## ordered CsK0.5Rb0.5TeSe2 (Cm, No. 8)
optPBE-vdW results
ΔE_mix vs. Cm Cs2KRbTe6 and Cm Cs2KRbSe6: -49.89 meV/atom

## Cs2KRbTeSe5 (Cm)
LDA results
remark: doubtful: it includes the strain energy of another functional's geometry
ΔE_mix vs. Cm Cs2KRbTe6 and Cm Cs2KRbSe6: -31.78 meV/atom